Computed values

DFT (r2SCAN) predicts that Cu3Ru (Cmmm) has a volume of 12.2 Å³/atom.